Calculated properties

cubic GaAs (F4̄3m, no. 216), stretched along [210], otherwise unconstrained by DFT (r2SCAN) → shortest Ga–As bond length at peak stress among bonds present in the unstrained crystal 2.46 Å, maximum Ga–As bond length at peak stress (bonds as defined in the unstrained crystal) 2.73 Å